DFT results

At the scalar-relativistic r2SCAN level, an isolated system of one neutral antimony atom and one neutral osmium atom (lowest electronic state found, relative to the separated-atom limit) (remark: not checked against measurements) shows a pair potential V(r) at r = 0.4 Å of 8420.5 eV, a pair potential V(r) at r = 0.45 Å of 5839.1 eV, a pair potential V(r) at r = 0.5 Å of 4183.9 eV, a pair potential V(r) at r = 0.6 Å of 2304.4 eV, a pair potential V(r) at r = 0.7 Å of 1322.3 eV and a pair potential V(r) at r = 0.8 Å of 780.3 eV.
At the PBE0-D3(BJ)/SMD//B3LYP-D4 with 12 explicit outer waters level, the aqueous equilibrium [WO4]²⁻ + H2O2 ⇌ [WO3(O2)]²⁻ + H2O (ligand, in any protonation state: peroxide) (remark: not checked against measurements, and ωB97M-V/SMD's mean absolute error on binding constants is 1.8 log units) shows a decadic logarithm of K$_{eq}$ at 25 °C of 1.0.